First-principles data

1. D019 MoIr3, +2.4% biaxial (11-20) strain at constant perpendicular cell length: OFR2 calculated VBM–CBM gap 0.00 eV
2. Cs2GeCl5I (No. 107): DFT (PBEsol) calculated VBM–CBM gap 1.06 eV